Simulation summary

TiC [Fm-3m], interstitial F (F_i), ground-state site, kick-out geometry with F on the C site, F neighbors: 6 Ti and 1 C, matrix C shifted off-lattice by r2SCAN -> closest F-Ti contact 2.18 Å, closest F-C contact 2.46 Å, distance from F to the nearest ideal C lattice site (vacant) 0.24 Å